1. AgTeO2(NO3) (space group Pbcn): GW (G0W0 from r²SCAN) calculated band gap Eg 4.47 eV
2. Lu5Si3 on a GaN(0001) substrate: DFT-r2SCAN interfacial energy -0.60 J/m2
3. NaLiCe2S4 (space group Imma): r²SCAN shifted to the HSE06 gap RI (long-wavelength limit) 2.12, electronic contribution to the dielectric constant 4.47, index of refraction n for 589 nm light 2.20, long-wavelength birefringence 0.003, refractive-index anisotropy at 589 nm 0.005, threshold energy for direct absorption of 1 per micrometer 2.65 eV
4. NbSeBr3 (space group P2/c): HSE06 + SOC intrinsic Seebeck coefficient along the least conductive principal axis at 900 K -55 μV/K
5. SrFeP (space group P4/nmm): r²SCAN + SOC Fe orbital moment for magnetization along [1 −1 0] 0.062 μ_B, μ_orb of Fe (spins ∥ c) 0.050 μ_B
6. interface of Al0.25Ga0.75N with In0.375Al0.625N (substrate: ZnO(0001)): HSE06 + SOC (remark: this method failed a lab check: barrier for holes) valence band lineup (Al0.25Ga0.75N measured from In0.375Al0.625N) 0.074 eV
7. Ba6RhPtAg (space group P-31c): DFT-r2SCAN zz component of the Pt electric-field-gradient tensor in its principal axis system -4.01 ×10²¹ V/m², asymmetry parameter η of the Pt EFG tensor 0.00
8. Sn5Te7 (space group P-3m1): r²SCAN+rVV10 chroma C* 7
9. VCo3Ni12 (space group P4/mmm): DFT-r2SCAN average partial charge on vanadium by Bader partitioning 1.16 e, average partial charge on cobalt by Bader partitioning 0.25 e, average partial charge on nickel by Bader partitioning -0.16 e
10. ErGa3 on β-Ga2O3(001): DFT-r2SCAN interfacial energy -0.62 J/m2
11. TbNpPo4 (space group Imm2): r²SCAN+rVV10 DOS(EF) (with SOC) 0.32 per eV per atom
12. cubic double perovskite Cs2AgFeBr6: r²SCAN + SOC magnetic anisotropy energy density -0.0011 MJ/m³, magneto-crystalline anisotropy energy E_MCA -0.0021 meV per magnetic atom
13. TaMoMn4 (space group F-43m): r²SCAN + SOC magnetic anisotropy energy density 3.33 MJ/m³, magneto-crystalline anisotropy energy E_MCA 0.44 meV per magnetic atom
14. Rh3PtBi4 (space group P2/m): DFT-r2SCAN zz component of the Pt electric-field-gradient tensor in its principal axis system -14.2 ×10²¹ V/m², asymmetry parameter η of the Pt EFG tensor 0.01
15. Rb4PuO5 (space group I4/m): DFT-r2SCAN me* along c 13 m_e
16. Mg2Ti3O8 (space group P63mc), interstitial O: r²SCAN with HSE06 band edges (remark: further charges may be stable) ε(4+/3+) − Ev 1.18 eV, Ec − ε(4+/3+) 3.21 eV
17. interface of GaN with In0.25Al0.6875Ga0.0625N (substrate: GaN(0001)): HSE06 + SOC (remark: this method failed a lab check: barrier for holes) valence band lineup (GaN measured from In0.25Al0.6875Ga0.0625N) 0.278 eV
18. YIr2(111) on top of SrAl4O7(100): r²SCAN+rVV10 interfacial dipole shift 1.35 eV
19. Rb2HgI2F2 (space group I4/mmm): r²SCAN+rVV10 zz component of the Hg electric-field-gradient tensor in its principal axis system -22.4 ×10²¹ V/m², asymmetry parameter η of the Hg EFG tensor 0.00
20. Y2TiCo2 (space group Immm): DFT-r2SCAN Curie–Weiss temperature 344 K
21. ZrTiAlW metallic glass (atomic ratio Zr:Ti:Al:W = 64:17:12:7): DFT-r2SCAN (remark: a learned potential made the glass) modulus of elasticity 69.273 GPa
22. Y6RuSn2 (space group P-62m): DFT-r2SCAN Curie–Weiss temperature 39 K
23. amorphous Ti0.9La0.1O1.95/GaN gate stack: r²SCAN with hybrid band edges (remark: a learned potential made the glass; this method failed a lab check: barrier for electrons) electron injection barrier 0.819 eV
24. GeSb2Te4(0001) covered by Os(0001): r²SCAN+rVV10 with HSE06 band edges (remark: this method failed a lab check: a barrier's change between two metals on one substrate) Ec − EF at the interface -0.09 eV, EF − Ev at the interface 0.21 eV